DFT results

compound; symmetry; system; method; remark; result
monoclinic KNa₂TlBrCl₃; Pm, monoclinic; -3% equibiaxial strain in (001); CAM-B3LYP; without LO-TO splitting; highest Γ-point phonon frequency 180 cm-1
Mg4NiRh; P2/m; -; DFT-HSE06; -; calculated band gap 0.00 eV
rhombohedral MoS₂; R-3m, rhombohedral; -; rVV10; -; "N(E) within ~0.2 eV of EF 0.465 states/eV per atom; mean Fermi speed 3.604 10⁵ m/s"
trigonal SrMgIn₂Zn₂; P-3m1, trigonal; -; r2SCAN+rVV10; -; N(E) within ~0.2 eV of EF 0.351 states/eV per atom
tetragonal Sr₄IrAu; P4/mmm, tetragonal; -; DFT-HSE06; doubtful: it includes the strain energy of another functional's geometry; ΔHf -0.31 eV per atom
trigonal InAl₂P₂As; P3m1, trigonal; +1.5% equibiaxial strain in (10-10); DFT-PBEsol; -; "minimum optical phonon frequency ω_min at the Γ point (imaginary modes negative) 55.10 cm-1; mean phonon thermal conductivity κph at a temperature of 300 K 19.49 W/mK; κL perpendicular to c at room temperature 23.00 W/mK; lattice thermal conductivity parallel to c (300 K) 12.48 W/mK; average κL at room temperature (isotopically pure) 19.51 W/mK"
In4PNSb2; R3m; -; DFT-r2SCAN; -; "theoretical density 5.663 g/cm3; mean NN distance 2.518 Å; cell parameter a 4.232 Å; c-axis lattice parameter 42.42 Å; average N-site bond length (4 nearest neighbors) 2.401 Å"
tetragonal FeCuC₅N₆O; I4mm, tetragonal; -2.4% equibiaxial strain in (001); WC; -; maximum local spin moment 0.621 Bohr magnetons
trigonal Ni₂Ga₂Sn; P-3m1, trigonal; -; PET-OMat-S (machine-learned potential); -; "c44 38.76 GPa; Hill-averaged Poisson ratio 0.325; longitudinal sound velocity vl (polycrystalline) 4.528 km s⁻¹; transverse sound velocity vt of the polycrystalline aggregate 2.308 km s⁻¹; Debye temperature derived from elastic moduli 307.2 K"
trigonal CV₂; P-3m1, trigonal; -; DFT-HSE06; without LO-TO splitting; highest Γ-point phonon frequency 703 cm-1
orthorhombic CaO₂; Cmcm, orthorhombic; -; PET-OMat-S (machine-learned potential); -; volume 14.5 Å³/atom
orthorhombic Ti₃GeO₈; C222, orthorhombic; -; DFT (LDA); -; volume 10.9 Å³/atom
tetragonal TiAgCu; I4mm, tetragonal; -; DFT-PBEsol; -; volume 14.7 Å³/atom
monoclinic La₂Al₂Se₃S; Pm, monoclinic; -; DFT-PBEsol; doubtful: the cell and its end members may not have kept one structure; excess enthalpy over a mechanical mixture of Pmn21 LaAlSe₂ and Pmn21 LaAlS₂ 7.890 meV/atom
orthorhombic Sc₂TiN; Immm, orthorhombic; at the lattice parameters of Sc₂ZrN; PET-OMAD-S (machine-learned potential); without LO-TO splitting; highest Γ-point phonon frequency 541 cm-1
hexagonal Ta₂VN₃; P-62c, hexagonal; -; WC; -; N(E) within ~0.4 eV of EF 0.258 states/eV per atom
rhombohedral In₂Ga₂N₃Sb; R3m, rhombohedral; -; DFT-HSE06; -; N(E) within ~0.2 eV of EF 0.110 states/eV per atom
KTlO2; P-3m1; -; DFT-PBEsol; -; minimum optical phonon frequency ω_min at the Γ point (imaginary modes negative) 68.73 cm-1
tetragonal ScNi₂Si₂; I4/mmm, tetragonal; -; SevenNet-l3i5 (machine-learned potential); -; minimum optical phonon frequency ω_min at the Γ point (imaginary modes negative) 135.3 cm-1
orthorhombic NbWAl; Imma, orthorhombic; -; DFT (LDA); -; N(E) within ~0.2 eV of EF 0.634 states/eV per atom
rhombohedral Ti₂CrMo₃; R-3m, rhombohedral; -; HSEsol; -; "N(E) within ~0.4 eV of EF 0.424 states/eV per atom; highest Γ-point phonon frequency of the simulation cell 388.1 cm-1; excess enthalpy over a mechanical mixture of Fd-3m TiCr₂ and Fd-3m TiMo₂ 15.65 meV/atom"
rhombohedral Cd₄HgSe₅; R3m, rhombohedral; at 8 GPa; DD-RSH-CAM; -; calculated direct gap Eg,dir 1.521 eV
rhombohedral In₃GaSbAs₃; R3m, rhombohedral; -; DFT-r2SCAN; without LO-TO splitting; highest Γ-point phonon frequency 248 cm-1
rhombohedral Na₂ScInBr₆; R3, rhombohedral; -; DFT-PBEsol; without LO-TO splitting; highest Γ-point phonon frequency 230 cm-1
monoclinic CuAuAg₄; C2/m, monoclinic; -; DFT-r2SCAN; -; N(E) within ~0.2 eV of EF 0.260 states/eV per atom
monoclinic Rb₂CsKAg₄Te₄; C2/m, monoclinic; -; DFT-r2SCAN; -; "reciprocal of the direction-averaged inverse hole effective mass 0.186 m_0; highest Γ-point phonon frequency of the simulation cell 142.7 cm-1; excess enthalpy over a mechanical mixture of P-3m1 RbKAg₂Te₂ and P-3m1 RbCsAg₂Te₂ 8.558 meV/atom"
tetragonal WIrCu; P4/nmm, tetragonal; -; DFT-PBEsol; -; volume 13.8 Å³/atom
monoclinic Ti₂Mo₂C₃; C2/m, monoclinic; +0.75% equibiaxial strain in (001); PET-OMat-S (machine-learned potential); without LO-TO splitting; highest Γ-point phonon frequency 707 cm-1
tetragonal TaAuPtPd; I-4m2, tetragonal; -; DFT-r2SCAN; -; calculated band gap 0.00 eV
tetragonal ScRhPd₂; P4/mmm, tetragonal; -; DFT-PBEsol; -; minimum optical phonon frequency ω_min at the Γ point (imaginary modes negative) 141.5 cm-1
monoclinic CdSbP; C2, monoclinic; uniaxial strain ∥ [100]: +1%; MACE-MPA-0 (machine-learned potential); -; volume 28.0 Å³/atom
Cr2In; I4/mmm; -; PET-OMat-S (machine-learned potential); -; minimum optical phonon frequency ω_min at the Γ point (imaginary modes negative) 145.1 cm-1